Relaxed structures from a DFT study of an O vacancy near the interface of amorphous La2O3 on amorphous SiO2

They can include metastable forms and reference structures, such as a clean host or a free molecule. Learned potentials proposed many of the starting structures, and made any amorphous part.

A periodic cell (La36O123Si35, charge +2), relaxed in r2SCAN:
194
Lattice="11 0 0 0 11 0 0 0 26.0342" pbc="T T T"
Si 1.181 3.97 0.149
O 4.389 5.959 0.127
O 5.767 8.204 0.122
O 0.75 8.21 0.318
La 1.162 0.821 0.42
O 7.238 0.064 0.696
La 8.607 2.998 0.781
O 9.843 0.385 0.856
O 2.627 3.712 0.906
La 9.999 6.557 0.901
O 2.813 10.357 1.028
O 0.011 3.283 1.052
La 2.457 6.926 1.251
O 5.571 3.299 1.861
O 8.693 5.007 2.242
La 7.068 8.917 2.264
O 5.206 10.343 2.336
O 0.589 5.982 2.542
O 1.153 0.878 2.808
O 8.615 2.114 2.824
O 9.417 8.343 2.765
La 6.313 1.327 3.233
La 3.304 3.436 3.273
O 2.601 7.95 3.3
La 9.993 10.954 3.294
La 2.947 10.415 3.391
La 6.807 5.184 3.642
La 10.444 3.817 3.676
O 6.191 7.515 3.787
O 3.987 1.51 4.047
O 7.716 10.485 4.245
La 0.236 7.472 4.264
O 4.412 5.064 4.629
O 1.559 3.417 4.778
O 0.554 9.866 4.872
O 10.249 1.723 4.998
O 6.771 2.78 5.068
La 4.062 7.482 5.122
O 10.497 5.433 5.401
O 7.394 5.797 5.709
La 1.283 1.298 5.802
O 3.384 9.811 5.846
La 7.541 8.478 5.883
O 1.909 7.21 6.141
La 8.34 1.353 6.215
La 5.546 4.078 6.599
La 1.637 4.926 6.686
O 5.493 8.067 6.99
La 1.341 9.267 7.093
O 9.281 8.041 7.325
O 7.478 10.431 7.391
La 9 5.598 7.452
O 10.703 0.217 7.601
O 8.824 3.128 7.623
O 1.63 2.64 7.66
La 4.941 10.31 7.729
O 3.694 4.913 8.005
O 5.354 2.086 8.094
O 6.649 5.065 8.418
O 0.18 5.207 8.471
O 2.763 10.255 8.573
La 9.293 9.982 8.932
La 10.713 2.765 9.131
La 5.031 6.69 9.131
La 3.341 2.661 9.285
La 7.239 2.982 9.409
O 5.14 9.103 9.795
O 9.023 1.296 9.98
O 8.917 4.401 10.347
La 1.063 6.028 10.535
O 0.402 8.495 10.499
O 1.383 3.623 10.595
La 2.803 9.76 10.829
O 2.694 1.1 10.928
O 3.223 6.916 10.863
O 6.224 6.607 11.203
O 8.59 9.784 11.287
O 4.302 3.701 11.392
O 6.609 2.251 11.623
La 6.454 8.892 11.737
La 8.675 1.137 12.22
La 8.153 5.344 12.212
Si 5.454 3.086 12.38
O 4.803 10.458 12.424
La 2.091 2.564 12.535
O 10.655 6.231 12.644
La 10.334 8.764 12.595
La 4.334 6.033 12.758
O 0.12 1.448 13.052
O 6.037 4.38 13.149
O 1.942 5.047 13.124
O 1.611 9.649 13.05
O 8.864 3.313 13.305
O 4.621 2.036 13.351
O 8.225 7.688 13.376
Si 4.741 0.425 13.694
Si 0.591 5.597 13.831
O 5.713 7.686 13.874
O 9.56 10.681 13.973
O 3.34 0.198 14.482
Si 10.668 0.751 14.467
Si 2.096 10.144 14.503
O 6.104 0.262 14.591
Si 7.154 7.743 14.613
O 10.783 4.469 14.682
Si 9.498 3.447 14.776
O 0.983 6.821 14.868
O 0.897 10.993 15.231
O 10.02 2 15.33
O 2.599 8.837 15.335
O 3.542 6.278 15.4
O 7.321 9.106 15.488
O 7.468 6.516 15.631
O 8.334 4.053 15.748
Si 2.265 7.314 15.723
Si 6.689 10.517 15.925
O 5.67 4.728 16.185
Si 7.269 5.106 16.377
Si 4.247 5.359 16.608
O 7.81 0.429 16.66
O 5.449 10.319 16.946
O 3.132 4.234 16.968
O 2.079 7.27 17.33
O 0.928 2.868 17.754
O 4.466 6.37 17.856
Si 8.242 1.176 18.025
O 7.594 5.188 17.976
O 9.849 1.337 18.17
O 7.533 2.625 18.166
Si 2.333 3.531 18.194
Si 3.317 7.402 18.389
O 3.864 8.899 18.458
Si 5.112 9.904 18.465
O 3.322 2.392 18.76
Si 10.714 2.558 18.793
Si 8.107 3.958 18.9
O 9.726 3.84 18.954
O 6.421 9.181 19.137
O 4.707 0.217 19.325
O 7.75 0.386 19.333
O 1.877 4.603 19.331
O 2.851 6.956 19.848
Si 3.663 1.296 19.891
Si 7.471 10 20.065
O 0.323 2.203 20.266
O 2.332 0.523 20.399
O 7.554 4.055 20.425
O 8.893 9.299 20.397
Si 2.411 5.556 20.512
O 4.297 2.138 21.14
O 3.692 4.791 21.122
Si 1.007 1.048 21.181
O 0.195 8.278 21.233
O 10.911 10.881 21.337
Si 10.131 9.477 21.442
O 6.652 10.332 21.422
O 1.355 5.966 21.684
Si 4.284 3.546 21.932
Si 7.341 3.846 22
Si 1.201 7.499 22.23
O 2.721 8.123 22.242
O 5.769 3.93 22.397
O 1.538 1.629 22.612
O 7.848 2.39 22.552
O 8.061 5.027 22.833
O 9.477 9.389 22.918
Si 6.138 10.144 22.901
O 4.591 9.719 23.146
O 3.424 3.395 23.317
Si 3.724 8.37 23.457
O 6.231 0.553 23.706
O 7.008 9.011 23.651
O 4.75 7.184 23.826
O 0.693 7.719 23.753
Si 7.392 1.688 23.944
Si 2.357 2.26 23.859
Si 8.553 8.718 24.021
O 8.774 7.143 24.223
Si 8.125 5.647 24.317
O 8.661 0.919 24.634
O 0.79 10.315 24.7
O 1.244 3.008 24.812
O 2.883 8.638 24.843
O 3.245 1.384 24.899
Si 1.176 8.807 24.911
O 6.824 2.733 25.019
O 6.626 5.825 24.983
Si 5.41 6.885 25.305
O 9.025 4.879 25.373
O 8.838 9.344 25.498
La 4.788 3.67 25.773
O 0.995 5.52 25.888
Si 8.643 10.911 25.947
La 4.697 10.47 26.024

A periodic cell (La36O123Si35, net moment 2 μB), relaxed in r2SCAN:
194
Lattice="11 0 0 0 11 0 0 0 26.0342" pbc="T T T"
O 4.369 5.911 0.147
La 4.697 10.521 0.066
Si 1.19 3.987 0.168
O 5.769 8.157 0.171
O 0.723 8.225 0.308
La 1.242 0.832 0.466
O 7.304 0.025 0.743
O 9.907 0.389 0.834
La 8.611 3.027 0.804
O 2.607 3.671 0.943
La 10.031 6.564 0.947
O 0.004 3.307 1.055
O 2.793 10.219 1.067
La 2.483 7.012 1.271
O 5.759 3.518 1.994
O 8.741 5.002 2.27
La 7.07 8.882 2.266
O 5.234 10.269 2.416
O 0.597 6.032 2.571
O 1.202 0.908 2.828
O 8.656 2.085 2.811
O 9.435 8.348 2.799
La 6.323 1.317 3.206
La 3.343 3.375 3.298
O 2.641 7.941 3.335
La 10.019 10.946 3.28
La 2.982 10.394 3.428
La 6.828 5.151 3.628
La 10.477 3.787 3.682
O 6.231 7.489 3.815
O 4.026 1.487 4.163
O 7.763 10.497 4.269
La 0.194 7.464 4.351
O 4.42 5.021 4.674
O 1.59 3.396 4.773
O 0.624 9.887 4.857
O 10.283 1.695 4.986
O 6.821 2.722 5.074
La 4.09 7.453 5.145
O 10.53 5.37 5.409
La 1.325 1.268 5.79
O 7.397 5.74 5.761
O 3.433 9.755 5.841
La 7.598 8.474 5.869
La 8.39 1.281 6.217
O 1.93 7.188 6.176
La 5.604 4.039 6.581
La 1.678 4.898 6.671
O 9.58 8.052 6.928
O 5.514 8.018 7.01
La 1.296 9.247 7.094
O 7.522 10.359 7.406
La 9.027 5.615 7.452
O 10.707 0.242 7.581
O 1.67 2.624 7.643
O 8.855 3.12 7.593
La 4.945 10.272 7.699
O 3.727 4.856 7.995
O 5.361 2.016 8.082
O 6.666 4.996 8.475
O 0.192 5.171 8.454
O 2.749 10.332 8.518
La 9.367 9.932 8.993
La 10.726 2.701 9.075
La 5.041 6.654 9.102
La 3.369 2.632 9.253
La 7.261 2.905 9.358
O 5.053 9.079 9.781
O 9.049 1.232 9.917
O 8.985 4.191 10.389
O 0.353 8.815 10.363
La 1.005 5.939 10.52
O 1.386 3.624 10.579
O 3.119 6.88 10.819
La 2.741 9.772 10.759
O 2.681 1.103 10.923
O 6.09 6.57 11.232
O 8.548 9.918 11.343
O 4.278 3.699 11.39
O 6.6 2.271 11.602
La 6.457 8.881 11.655
La 8.142 5.378 12.072
La 8.707 1.218 12.174
Si 5.45 3.104 12.368
O 4.835 10.465 12.399
La 2.112 2.572 12.517
La 10.268 8.793 12.508
La 4.304 6.046 12.717
O 10.647 6.247 12.652
O 1.565 9.627 13.035
O 0.122 1.499 13.054
O 6.02 4.397 13.141
O 1.911 5.031 13.146
O 4.625 2.042 13.338
O 8.842 3.391 13.313
O 8.194 7.694 13.366
Si 4.733 0.427 13.662
Si 0.569 5.612 13.842
O 5.675 7.713 13.862
O 9.548 10.721 13.947
O 3.307 0.205 14.417
Si 10.651 0.785 14.45
Si 2.062 10.152 14.467
O 6.052 0.28 14.623
Si 7.117 7.755 14.588
O 10.758 4.513 14.729
Si 9.473 3.49 14.777
O 0.976 6.834 14.88
O 0.882 0.019 15.212
O 9.992 2.031 15.318
O 2.578 8.868 15.336
O 3.532 6.306 15.41
O 7.296 9.115 15.481
O 7.42 6.543 15.641
Si 2.254 7.342 15.719
O 8.314 4.069 15.781
Si 6.656 10.516 15.925
O 5.646 4.732 16.197
Si 7.242 5.127 16.376
Si 4.228 5.379 16.607
O 7.774 0.43 16.671
O 3.11 4.256 16.972
O 5.43 10.302 16.966
O 2.068 7.301 17.331
O 0.916 2.872 17.739
O 4.449 6.382 17.864
Si 8.213 1.184 18.024
O 7.557 5.204 17.986
O 9.822 1.348 18.152
O 7.505 2.633 18.176
Si 2.316 3.542 18.191
Si 3.298 7.41 18.397
O 3.85 8.903 18.499
Si 5.098 9.908 18.488
O 3.308 2.403 18.753
Si 10.691 2.571 18.765
O 9.71 3.86 18.907
Si 8.087 3.971 18.895
O 6.407 9.192 19.168
O 4.687 0.229 19.333
O 7.736 0.397 19.342
O 1.85 4.601 19.336
O 2.822 6.95 19.847
Si 3.643 1.312 19.894
Si 7.466 10.014 20.086
O 0.285 2.22 20.241
O 2.302 0.55 20.39
O 7.58 4.055 20.433
O 8.895 9.309 20.384
Si 2.382 5.555 20.522
O 4.28 2.15 21.136
O 3.661 4.79 21.133
Si 0.975 1.081 21.172
O 0.209 8.308 21.226
O 10.887 10.905 21.324
Si 10.127 9.491 21.442
O 6.669 10.344 21.451
O 1.318 5.976 21.68
Si 4.271 3.552 21.948
Si 7.343 3.837 22.01
Si 1.197 7.512 22.237
O 2.732 8.089 22.253
O 5.767 3.939 22.362
O 1.489 1.696 22.584
O 7.837 2.373 22.551
O 8.065 5.006 22.851
O 9.458 9.4 22.903
Si 6.126 10.156 22.928
O 4.586 9.705 23.12
O 3.422 3.388 23.325
Si 3.727 8.361 23.48
O 6.203 0.574 23.714
O 0.666 7.748 23.744
O 7.007 9.045 23.69
Si 2.327 2.271 23.855
O 4.753 7.182 23.862
Si 7.391 1.682 23.96
Si 8.554 8.723 24.027
O 8.763 7.146 24.17
Si 8.126 5.651 24.332
O 8.651 0.884 24.628
O 0.79 10.341 24.699
O 3.179 1.326 24.84
O 1.24 3.039 24.816
O 2.858 8.633 24.835
Si 1.161 8.831 24.913
O 6.858 2.749 25.021
O 6.637 5.822 24.997
Si 5.398 6.842 25.349
O 9.051 4.907 25.381
O 8.882 9.331 25.498
La 4.795 3.537 25.925
O 1.032 5.541 25.919
Si 8.688 10.899 25.961

A periodic cell (La36O123Si35), relaxed in r2SCAN:
194
Lattice="11 0 0 0 11 0 0 0 26.0342" pbc="T T T"
La 4.69 10.604 0.107
Si 1.165 4.049 0.16
O 4.382 5.965 0.195
O 5.779 8.214 0.188
O 0.7 8.278 0.285
La 1.318 0.894 0.531
O 7.352 0.104 0.797
O 9.973 0.402 0.862
La 8.507 3.14 0.865
O 2.583 3.758 0.933
La 10.042 6.601 0.906
O 10.989 3.377 1.069
O 2.8 10.15 1.117
La 2.496 7.125 1.251
O 6.083 3.586 1.877
O 8.789 5.078 2.314
La 7.082 8.918 2.259
O 0.637 6.101 2.536
O 5.281 10.319 2.476
O 9.461 8.437 2.817
O 1.329 1.01 2.948
O 8.701 2.115 2.878
La 6.324 1.416 3.147
La 3.308 3.324 3.229
La 10.029 10.967 3.282
O 2.615 8.025 3.364
La 3.108 10.47 3.435
La 10.514 3.818 3.644
La 6.87 5.22 3.714
O 6.14 7.564 3.801
O 7.799 10.572 4.245
La 0.228 7.49 4.292
O 4.149 1.669 4.501
O 4.423 5.038 4.656
O 1.631 3.437 4.761
O 0.537 9.897 4.935
O 10.33 1.744 5.021
O 6.881 3.029 5.074
La 4.076 7.458 5.122
O 10.615 5.387 5.422
O 7.869 6.226 5.52
La 1.396 1.291 5.727
La 7.607 8.518 5.821
O 3.393 9.812 5.889
La 8.36 1.399 6.071
O 1.922 7.223 6.21
La 5.152 3.635 6.454
La 1.634 4.924 6.678
O 5.535 8.029 6.981
La 1.343 9.292 7.113
La 9.005 5.584 7.371
O 9.33 8.096 7.393
O 7.498 10.531 7.381
O 1.715 2.603 7.625
O 8.909 3.083 7.603
O 10.757 0.271 7.703
La 4.956 10.285 7.712
O 5.265 1.89 8.124
O 3.633 4.849 8.094
O 6.528 4.868 8.068
O 0.173 5.15 8.47
O 2.775 10.317 8.611
La 9.253 10.007 8.874
La 10.738 2.632 9.012
La 5.052 6.555 8.977
La 3.296 2.524 9.34
La 7.234 2.978 9.279
O 5.12 9.035 9.771
O 9.01 1.318 10.002
O 8.754 4.489 10.266
La 1.064 5.954 10.482
O 0.469 8.441 10.521
O 1.332 3.53 10.608
O 3.215 6.87 10.825
La 2.8 9.67 10.803
O 2.684 1.026 11.024
O 6.213 6.513 11.115
O 8.569 9.752 11.258
O 4.234 3.675 11.408
O 6.574 2.271 11.537
La 6.438 8.811 11.646
La 8.608 1.099 12.183
La 8.11 5.31 12.176
Si 5.425 3.061 12.346
O 4.85 10.403 12.423
La 10.325 8.732 12.542
La 2.041 2.524 12.553
O 10.643 6.2 12.625
La 4.303 5.99 12.678
O 0.058 1.401 13.022
O 1.591 9.6 13.044
O 6.002 4.345 13.136
O 1.929 5.018 13.125
O 4.626 1.99 13.325
O 8.833 3.275 13.283
O 8.213 7.669 13.354
Si 4.741 0.386 13.673
Si 0.571 5.57 13.811
O 5.699 7.635 13.825
O 9.522 10.631 13.974
Si 10.623 0.712 14.44
O 3.332 0.155 14.453
Si 2.074 10.118 14.482
O 6.08 0.258 14.615
Si 7.131 7.72 14.575
Si 9.472 3.415 14.746
O 10.76 4.436 14.659
O 0.961 6.783 14.872
O 0.88 10.986 15.201
O 9.993 1.971 15.311
O 2.562 8.82 15.342
O 3.527 6.266 15.388
O 7.271 9.075 15.476
O 7.451 6.499 15.608
O 8.316 4.03 15.732
Si 2.244 7.29 15.713
Si 6.674 10.497 15.927
O 5.655 4.711 16.173
Si 7.254 5.089 16.353
Si 4.239 5.359 16.593
O 7.808 0.403 16.659
O 3.127 4.241 16.98
O 5.453 10.315 16.976
O 2.073 7.25 17.326
O 0.925 2.88 17.738
O 4.472 6.38 17.833
Si 8.231 1.168 18.017
O 7.571 5.177 17.957
O 9.838 1.341 18.154
O 7.52 2.617 18.165
Si 2.322 3.546 18.206
Si 3.314 7.396 18.379
O 3.851 8.897 18.453
Si 5.096 9.907 18.492
O 3.304 2.403 18.774
Si 10.702 2.57 18.765
O 9.716 3.856 18.897
Si 8.095 3.957 18.892
O 6.395 9.188 19.188
O 4.67 0.22 19.339
O 7.739 0.382 19.326
O 1.853 4.62 19.335
O 2.864 6.95 19.84
Si 3.639 1.31 19.915
Si 7.46 10.016 20.098
O 0.299 2.238 20.241
O 2.297 0.551 20.412
O 7.591 4.061 20.428
O 8.887 9.313 20.403
Si 2.391 5.57 20.527
O 3.653 4.784 21.139
Si 0.973 1.101 21.188
O 4.284 2.147 21.151
O 0.224 8.351 21.214
O 10.868 10.94 21.33
Si 10.127 9.516 21.452
O 6.668 10.378 21.455
O 1.328 6.02 21.674
Si 4.274 3.554 21.959
Si 7.352 3.864 22.013
Si 1.214 7.561 22.232
O 5.772 3.95 22.348
O 2.754 8.122 22.251
O 1.486 1.726 22.592
O 7.862 2.41 22.564
O 8.052 5.056 22.844
O 9.472 9.431 22.919
Si 6.139 10.184 22.939
O 4.595 9.746 23.122
O 3.429 3.398 23.338
Si 3.734 8.406 23.492
O 6.242 0.595 23.732
O 0.67 7.828 23.728
O 7.016 9.056 23.679
Si 2.319 2.297 23.872
O 4.747 7.225 23.894
Si 7.417 1.72 23.977
Si 8.562 8.762 24.045
O 8.785 7.185 24.198
Si 8.123 5.694 24.332
O 8.68 0.948 24.666
O 0.814 10.429 24.727
O 1.232 3.069 24.826
O 2.85 8.69 24.832
O 3.171 1.348 24.855
Si 1.158 8.908 24.907
O 6.846 2.787 25.014
O 6.645 5.883 25.005
O 9.043 4.934 25.375
Si 5.403 6.889 25.38
O 8.872 9.389 25.51
O 1.011 5.601 25.885
La 4.801 3.551 25.968
Si 8.73 10.961 25.995

A periodic cell (La36O123Si35, charge +1, net moment 1 μB), relaxed in r2SCAN:
194
Lattice="11 0 0 0 11 0 0 0 26.0342" pbc="T T T"
La 4.676 10.532 0.03
O 4.358 5.923 0.115
Si 1.184 4 0.159
O 5.754 8.168 0.16
O 0.723 8.229 0.296
La 1.215 0.841 0.455
O 7.289 0.039 0.749
O 9.885 0.41 0.846
La 8.624 3.032 0.787
O 2.602 3.713 0.943
La 10.018 6.579 0.9
O 0.003 3.32 1.054
O 2.776 10.253 1.055
La 2.482 7.004 1.227
O 5.693 3.562 2.003
La 7.049 8.894 2.245
O 8.733 5.028 2.255
O 5.209 10.279 2.4
O 0.603 6.024 2.532
O 1.166 0.906 2.845
O 8.623 2.125 2.825
O 9.429 8.382 2.794
La 6.272 1.342 3.122
La 3.334 3.432 3.291
O 2.605 7.963 3.315
La 9.98 10.957 3.283
La 2.97 10.43 3.398
La 6.823 5.153 3.615
La 10.466 3.829 3.662
O 6.204 7.514 3.812
O 4.012 1.514 4.107
La 0.252 7.492 4.261
O 7.718 10.528 4.253
O 4.35 5.088 4.715
O 1.564 3.427 4.764
O 0.552 9.884 4.886
O 10.241 1.735 5.01
O 6.748 2.854 5.005
La 4.074 7.495 5.111
O 10.514 5.442 5.4
O 7.39 5.807 5.748
La 1.291 1.296 5.758
La 7.545 8.486 5.852
O 3.383 9.832 5.87
La 8.259 1.398 6.107
O 1.921 7.22 6.152
La 5.566 4.125 6.592
La 1.675 4.933 6.66
O 5.505 8.086 6.994
La 1.353 9.275 7.104
O 9.281 8.062 7.315
La 9.017 5.611 7.428
O 7.477 10.47 7.364
O 1.668 2.638 7.633
O 8.812 3.127 7.597
O 10.771 0.215 7.655
La 4.949 10.318 7.715
O 3.7 4.919 8.048
O 5.376 2.099 8.077
O 6.664 5.083 8.449
O 0.205 5.198 8.454
O 2.794 10.212 8.6
La 9.267 10.022 8.883
La 10.731 2.744 9.064
La 5.054 6.702 9.128
La 3.363 2.669 9.261
La 7.256 2.986 9.388
O 5.186 9.109 9.806
O 9.041 1.306 9.969
O 8.937 4.396 10.351
La 1.085 6.01 10.513
O 0.459 8.448 10.53
O 1.388 3.597 10.575
La 2.832 9.739 10.835
O 2.733 1.089 10.92
O 3.252 6.915 10.875
O 6.245 6.613 11.216
O 8.62 9.788 11.277
O 4.317 3.697 11.392
O 6.624 2.238 11.613
La 6.481 8.898 11.736
La 8.707 1.146 12.198
La 8.173 5.343 12.195
Si 5.473 3.077 12.372
O 4.816 10.444 12.443
La 2.109 2.551 12.505
O 10.668 6.22 12.635
La 10.357 8.758 12.578
La 4.358 6.026 12.748
O 0.135 1.453 13.059
O 6.059 4.37 13.142
O 1.954 5.031 13.126
O 1.618 9.662 13.057
O 4.639 2.03 13.349
O 8.872 3.313 13.31
O 8.245 7.694 13.384
Si 4.75 0.423 13.701
Si 0.602 5.589 13.822
O 5.728 7.683 13.881
O 9.571 10.684 13.97
O 3.348 0.204 14.492
Si 10.675 0.754 14.468
Si 2.102 10.153 14.509
O 6.106 0.261 14.607
Si 7.169 7.744 14.615
O 10.786 4.478 14.69
Si 9.506 3.449 14.778
O 0.994 6.821 14.856
O 0.903 10.998 15.241
O 10.028 2.003 15.334
O 2.603 8.842 15.34
O 3.55 6.282 15.395
O 7.327 9.103 15.501
O 7.484 6.518 15.636
Si 2.272 7.316 15.715
O 8.341 4.05 15.758
Si 6.693 10.514 15.935
O 5.675 4.732 16.176
Si 7.274 5.106 16.375
Si 4.254 5.365 16.602
O 7.813 0.43 16.665
O 3.141 4.241 16.97
O 5.456 10.319 16.961
O 2.084 7.265 17.323
O 0.926 2.884 17.736
O 4.475 6.378 17.849
Si 8.237 1.18 18.028
O 7.582 5.191 17.979
O 9.844 1.345 18.163
O 7.526 2.628 18.171
Si 2.332 3.54 18.191
Si 3.319 7.401 18.384
O 3.858 8.902 18.455
Si 5.105 9.908 18.479
O 3.31 2.391 18.756
Si 10.71 2.573 18.771
O 9.723 3.857 18.922
Si 8.103 3.963 18.901
O 6.408 9.188 19.164
O 4.689 0.221 19.332
O 7.742 0.391 19.335
O 1.874 4.61 19.327
O 2.858 6.953 19.842
Si 3.647 1.303 19.898
Si 7.465 10.011 20.083
O 0.312 2.225 20.243
O 2.311 0.537 20.403
O 7.575 4.054 20.43
O 8.889 9.306 20.391
Si 2.403 5.562 20.516
O 4.284 2.146 21.139
O 3.674 4.791 21.136
Si 0.983 1.076 21.175
O 0.206 8.314 21.218
O 10.883 10.911 21.324
Si 10.125 9.495 21.44
O 6.663 10.352 21.444
O 1.335 5.988 21.669
Si 4.276 3.549 21.947
Si 7.345 3.846 22.008
Si 1.201 7.523 22.223
O 2.73 8.118 22.24
O 5.77 3.932 22.374
O 1.49 1.688 22.592
O 7.851 2.391 22.561
O 8.061 5.028 22.838
O 9.465 9.404 22.908
Si 6.128 10.17 22.922
O 4.585 9.728 23.129
O 3.423 3.388 23.326
Si 3.726 8.379 23.465
O 6.207 0.588 23.712
O 0.671 7.756 23.734
O 7.006 9.057 23.688
O 4.753 7.2 23.841
Si 2.326 2.274 23.853
Si 7.392 1.698 23.961
Si 8.553 8.735 24.028
O 8.764 7.158 24.194
Si 8.12 5.662 24.321
O 8.648 0.901 24.638
O 0.781 10.352 24.7
O 1.24 3.04 24.819
O 2.857 8.646 24.828
O 3.177 1.337 24.852
Si 1.159 8.841 24.899
O 6.857 2.759 25.031
O 6.633 5.833 24.988
Si 5.394 6.856 25.327
O 9.043 4.909 25.37
O 8.871 9.344 25.504
La 4.781 3.554 25.894
O 1.013 5.55 25.891
Si 8.674 10.911 25.964

A periodic cell (La36O123Si35, charge +1, net moment 1 μB), relaxed in r2SCAN:
194
Lattice="11 0 0 0 11 0 0 0 26.0342" pbc="T T T"
O 5.631 8.146 0.066
Si 1.146 3.963 0.174
O 0.829 8.179 0.326
La 1.094 0.829 0.424
O 7.167 0.061 0.701
La 8.517 3.037 0.833
O 9.771 0.402 0.875
La 10.012 6.595 0.91
O 10.956 3.262 1.039
O 2.579 3.73 0.966
O 2.778 10.414 1.011
La 2.505 6.792 1.298
O 5.727 3.227 1.796
La 6.996 8.832 2.226
O 8.659 5.038 2.274
O 5.158 10.241 2.324
O 0.558 5.948 2.565
O 9.393 8.356 2.741
O 1.052 0.818 2.797
O 8.565 2.121 2.875
La 6.249 1.268 3.169
La 3.356 3.543 3.347
O 2.512 7.985 3.305
La 9.928 10.924 3.302
La 2.883 10.415 3.363
La 6.809 5.132 3.63
La 10.451 3.824 3.675
O 3.959 1.503 3.93
O 6.254 7.536 3.886
O 7.652 10.469 4.23
La 0.236 7.481 4.272
O 1.537 3.387 4.731
O 0.5 9.864 4.905
O 10.201 1.721 5.033
O 6.623 2.861 4.986
O 4.097 5.062 5.064
La 4.04 7.504 5.065
O 10.526 5.429 5.412
O 7.398 5.756 5.73
La 1.252 1.274 5.771
La 7.528 8.483 5.852
O 3.35 9.863 5.852
La 8.211 1.445 6.111
O 1.907 7.223 6.145
La 1.76 4.918 6.637
La 5.577 4.162 6.667
O 5.481 8.085 6.976
La 1.342 9.256 7.121
O 9.299 8.071 7.313
O 7.475 10.495 7.34
La 9.064 5.625 7.427
O 1.695 2.628 7.619
O 8.794 3.136 7.587
O 10.793 0.229 7.673
La 4.94 10.306 7.713
O 5.406 2.114 8.096
O 3.689 4.905 8.19
O 0.238 5.189 8.445
O 6.705 5.134 8.489
O 2.808 10.153 8.612
La 9.255 10.045 8.869
La 10.753 2.753 9.053
La 5.069 6.719 9.156
La 3.38 2.666 9.278
La 7.276 3.009 9.416
O 5.234 9.115 9.804
O 9.05 1.318 9.959
O 8.973 4.394 10.361
La 1.134 5.993 10.501
O 0.504 8.425 10.538
O 1.395 3.576 10.581
O 2.75 1.072 10.933
O 3.286 6.943 10.912
La 2.849 9.716 10.853
O 6.27 6.618 11.241
O 8.65 9.789 11.267
O 4.34 3.686 11.413
O 6.646 2.225 11.629
La 6.509 8.902 11.746
La 8.739 1.142 12.195
La 8.205 5.344 12.204
Si 5.498 3.066 12.39
O 4.825 10.431 12.446
La 2.131 2.537 12.513
O 10.699 6.209 12.632
La 10.386 8.747 12.569
La 4.39 6.023 12.766
O 0.159 1.438 13.064
O 1.986 5.02 13.126
O 1.637 9.65 13.071
O 6.092 4.36 13.153
O 8.903 3.306 13.308
O 4.663 2.019 13.365
O 8.274 7.694 13.384
Si 4.768 0.409 13.705
Si 0.633 5.579 13.818
O 5.758 7.69 13.897
O 9.592 10.674 13.971
O 3.37 0.19 14.504
Si 10.697 0.74 14.473
Si 2.123 10.14 14.521
O 6.131 0.236 14.597
Si 7.204 7.743 14.619
O 10.819 4.466 14.688
Si 9.537 3.439 14.776
O 1.022 6.808 14.856
O 10.057 1.995 15.337
O 0.923 10.986 15.251
O 3.578 6.27 15.4
O 2.625 8.831 15.353
O 7.374 9.097 15.512
O 7.52 6.51 15.631
Si 2.296 7.301 15.719
O 8.374 4.043 15.755
Si 6.734 10.511 15.927
O 5.709 4.726 16.183
Si 7.309 5.101 16.372
O 7.855 0.453 16.623
Si 4.286 5.357 16.607
O 3.172 4.234 16.981
O 5.511 10.319 16.971
O 2.109 7.244 17.328
O 0.955 2.871 17.759
O 4.509 6.376 17.849
Si 8.271 1.188 17.996
O 7.629 5.196 17.973
O 9.875 1.341 18.17
O 7.565 2.636 18.158
Si 2.357 3.541 18.202
Si 3.349 7.395 18.381
O 3.876 8.901 18.432
Si 5.126 9.903 18.476
O 3.334 2.399 18.78
Si 10.74 2.56 18.796
Si 8.138 3.966 18.899
O 9.757 3.846 18.951
O 6.406 9.173 19.194
O 4.704 0.215 19.326
O 7.748 0.376 19.273
O 1.887 4.62 19.326
O 2.903 6.95 19.844
Si 3.669 1.294 19.906
Si 7.477 10.026 20.067
O 0.334 2.199 20.272
O 2.336 0.523 20.409
O 7.586 4.066 20.419
O 8.893 9.32 20.391
Si 2.433 5.563 20.514
O 3.695 4.771 21.12
Si 1.012 1.047 21.197
O 4.313 2.124 21.152
O 0.134 8.256 21.244
O 6.709 10.439 21.425
O 10.921 10.874 21.35
Si 10.111 9.486 21.46
O 1.38 5.99 21.678
Si 4.297 3.537 21.94
Si 7.362 3.861 21.997
Si 1.186 7.519 22.225
O 2.662 8.229 22.161
O 5.786 3.936 22.369
O 7.874 2.409 22.547
O 1.536 1.635 22.623
O 8.075 5.04 22.833
O 9.437 9.418 22.924
Si 6.113 10.253 22.875
O 4.555 9.839 23.004
O 3.436 3.385 23.318
Si 3.707 8.486 23.339
O 4.775 7.318 23.631
O 6.171 0.658 23.683
O 6.957 9.136 23.676
O 0.713 7.714 23.758
Si 7.375 1.74 23.945
Si 2.359 2.265 23.875
Si 8.493 8.766 24.028
O 8.684 7.186 24.189
Si 8.064 5.68 24.316
O 8.604 0.917 24.641
O 2.905 8.739 24.749
O 0.731 10.296 24.724
O 1.25 3.019 24.823
O 3.23 1.378 24.908
O 6.532 5.838 24.892
Si 1.2 8.806 24.922
O 6.831 2.812 24.996
Si 5.295 6.895 25.137
O 8.94 4.951 25.418
O 8.792 9.355 25.516
La 4.768 3.695 25.819
O 4.163 5.943 25.778
O 0.938 5.506 25.903
La 4.643 10.45 26.003
Si 8.579 10.924 25.964
